Calculated properties

With DFT-PBE, we obtain for InGa2P2As [No. 44] (-2.4% [100] uniaxial strain) a volume of 23 Å³ per atom.
Calculations on In5P2As2Sb [No. 160] with PBE+D3(BJ) yield a volume of 29 Å³ per atom.
Calculations on spinel nickel orthogermanate (-0.8% (001) biaxial strain) with DFT-PBEsol yield a calculated band gap of 0.6 eV.
Calculations on AgAu2Bi [No. 216] with DFT-r2SCAN yield a density of states within about 0.2 eV of the Fermi level of 0.374 states/eV per atom and a mean Fermi velocity of 10.30 10⁵ m/s.
With DFT-PBEsol, we obtain for Ag2In3 [No. 12] a volume of 21 Å³ per atom.
With PBE+D3(BJ), we obtain for antimony sulphoiodide (SbSI) [No. 62] (+1.5% [001] uniaxial strain) an energy relative to the unstrained cell of 0.450 meV/atom and a uniaxial stress, positive in tension of 0.353 GPa.
Calculations on SbNbO4 [No. 2] with DFT-r2SCAN (remark: without LO-TO splitting) yield a highest zone-center phonon of 893 cm⁻¹.
With MACE-MPA-0 (machine-learned potential), we obtain for B2AsPO8 [No. 82] a shear modulus (Hill average) of 47.26 GPa, a Young's modulus (Hill average) of 107.5 GPa, an elastic constant C11 of 89.44 GPa, an elastic constant C12 of 5.66 GPa, an elastic constant C13 of 39.05 GPa and an elastic constant C33 of 121.0 GPa.